Calculated properties

MnF3 (P321)
functional: r2SCAN+U
shortest Mn–F bond length: 1.81 angstrom

C₁₆H₁₃ClO₃S (P-1)
functional: r2SCAN+rVV10
E(VB) − E(VB−1): 0.05 eV

antiperovskite Co₃InN
functional: DFT-r2SCAN
reflectivity at 450 nm: 41 %
reflectivity at 550 nm: 47 %
reflectivity at 633 nm: 51 %
reflectivity at 650 nm: 51 %

MgPSeS₂ (C2/m)
functional: r2SCAN+rVV10
elastic tensor component C44: 5.3 GPa
elastic tensor component C55: 6.9 GPa
elastic tensor component C66: 36.7 GPa
elastic tensor component C15: 0.2 GPa
elastic tensor component C25: -0.8 GPa
elastic tensor component C35: -1.0 GPa

intermetallic ScMgIrCu (F-43m)
functional: DFT-r2SCAN
atomic volume: 15.8 Å³ per atom

intermetallic LaPt₂Al₂ (P4/nmm)
functional: DFT-r2SCAN
formation energy from the elements: -1.19 eV per atom

monoclinic perovskite BiMnO₃ (C2/c)
functional: r2SCAN+U
EFG Vzz (Bi): -39.0 ×10²¹ V/m²
(Vxx − Vyy)/Vzz at the Bi site: 0.29
magnitude of CQ(Bi): 398 MHz
max. NQR freq. (Bi): 65.8 MHz

strontium ruthenium niobium oxide (Sr₂RuNbO₆) (P4/mmm)
functional: DFT-HSE06
max. abs. magnetic moment per Ru atom (within atomic spheres): 0.67 Bohr magnetons
max. abs. magnetic moment per O atom (within atomic spheres): 0.12 Bohr magnetons

VFeNi2 (P4/mmm)
functional: DFT-r2SCAN
nearest-neighbour Ni–Ni distance: 2.49 angstrom
shortest V–Fe bond length: 2.49 angstrom

C₁₁H₁₄N₂O₆S (P2₁)
functional: DFT-HSE06
computed VBM–CBM gap: 4.74 eV

plutonium hafnium fluoride (PuHfF₇) (P2₁)
functional: DFT-r2SCAN
magnetization: 0.39 T

potassium strontium arsenide (KSrAs) (Pnma)
functional: r2SCAN+rVV10
electron DOS effective mass: 0.23 m_0
NC (300 K): 2.8e+18 cm^-3
energy of the next conduction band above the lowest one: 0.75 eV
hole effective mass: 3.7 m_0
density of states effective mass of holes: 4.7 m_0
effective valence band density of states (300 K): 2.6e+20 cm^-3

K2NaIrO4 (I-4)
functional: r2SCAN shifted to the HSE06 gap
ordinary refractive index at 589 nm: 2.06
refractive index at 589 nm for light polarized along c: 1.49

intermetallic SrPd₂In₂ (I4/mmm)
functional: DFT-r2SCAN
absorption cross section per unit volume of a small sphere in water from 400 to 700 nm: 37 μm²/μm³
absorption cross section per unit volume of a small sphere in water from 700 to 1350 nm: 3.7 μm²/μm³

intermetallic ReRh₂Pt₂ (I4/mmm)
functional: DFT-r2SCAN
average Bader volume of Re: 13.7 Å^3
average Bader volume of Rh: 13.7 Å^3
average Bader volume of Pt: 15.7 Å^3

Y2Rh2Cu (C2/c)
functional: DFT-r2SCAN
density of states at the Fermi level: 0.45 per eV per atom

CoCrSbO6 (P42nm)
functional: DFT-HSE06
computed VBM–CBM gap: 2.21 eV

intermetallic Y₂Ir₂Al (C2/c)
functional: DFT-r2SCAN
bulk modulus B: 123 GPa

intermetallic YPd₁₂Sn₃ (P4/mmm), 119Sn Mössbauer spectrum
functional: DFT-r2SCAN
average isomer shift relative to CaSnO₃ or SnO₂: 1.73 mm/s

Y₆SiAs₂Te₃ (C2/m)
functional: r2SCAN+rVV10
imaginary part of the dielectric constant due to interband transitions at 0.5 eV: 1.4
imaginary part of the dielectric constant due to interband transitions at 0.75 eV: 0.62
imaginary part of the dielectric constant due to interband transitions at 1 eV: 0.68
imaginary part of the dielectric constant due to interband transitions at 1.25 eV: 2.8
imaginary part of the dielectric constant due to interband transitions at 1.5 eV: 4.9
imaginary part of the dielectric constant due to interband transitions at 2 eV: 6.8

intermetallic ScTaCo₂Bi₂ (Pmn2₁)
functional: DFT-r2SCAN
3d-projected electron count per Sc site in the occupied bands: 2.0
Sc 3d-band center vs. VBM (occupied states): -1.73 eV
5d-projected electron count per Ta site in the occupied bands: 4.0
Ta 5d-band center vs. VBM (occupied states): -2.31 eV
3d-projected electron count per Co site in the occupied bands: 8.1
Co 3d-band center vs. VBM (occupied states): -1.47 eV

Zr4O5N2 (P1)
functional: r2SCAN + spin-orbit coupling
spin splitting of the valence band: 4 meV
valence-band spin-splitting strength αv: 0.07 eV Å
CB spin splitting: 0.00 meV

yttrium magnesium chromium sulfide (YMgCrS₄) (Imma)
functional: r2SCAN shifted to the HSE06 gap
n(0): 2.43
high-frequency dielectric constant ε∞: 5.89
real refractive index (589 nm): 2.63
Δn(λ → ∞): 0.054
birefringence at 589 nm: 0.087
photon energy hν at the 1 per micron onset of direct absorption: 2.61 eV

copper tantalum fluoride (CuTaF₆) (R-3)
functional: r2SCAN + spin-orbit coupling
spin splitting of the valence band: 0.00 meV
valence-band spin-splitting strength αv: 0.00 eV Å
CB spin splitting: 0.00 meV
coefficient α of the linear-in-k spin splitting in the conduction band: 0.00 eV Å

Cs₂CO₃ (P2₁/c)
functional: DFT-r2SCAN
E(VB) − E(VB−1): 0.00 eV

thulium bismuth chloride (TmBiCl₆) (C2)
functional: r2SCAN+rVV10
remark: 4f levels left out
computed VBM–CBM gap: 4.45 eV

ZnInGaTe₂Se₂ (C2)
functional: r2SCAN+rVV10
electron DOS effective mass: 0.26 m_0
NC (300 K): 3.3e+18 cm^-3
energy of the next conduction band above the lowest one: 0.87 eV
hole effective mass: 0.38 m_0
density of states effective mass of holes: 0.71 m_0
effective valence band density of states (300 K): 1.5e+19 cm^-3

intermetallic Sc₂ZnGa₃ (P3m1)
functional: DFT-r2SCAN
4p-projected electron count per Ga site in the occupied bands: 2.6
DOS-weighted average of E − EF over occupied Ga 4p states: -3.43 eV

Cu₂ZnSiSe₃S (Cm)
functional: DFT-r2SCAN
E(VB) − E(VB−1): 0.00 eV

lithium magnesium platinum oxide (Li₂MgPt₂O₆) (C2/m)
functional: DFT-HSE06
computed smallest direct band-gap energy Eg,dir: 4.01 eV
computed Eg^SOC: 3.71 eV
computed smallest direct gap including spin–orbit coupling (SOC): 3.89 eV

magnesium nickel oxide (MgNiO₃) (Pnma)
functional: r2SCAN+U
bulk modulus B: 204 GPa

intermetallic Ta₆Mn₅Ir (Immm)
functional: DFT-r2SCAN
magnetic moment: 0.00 Bohr magnetons per atom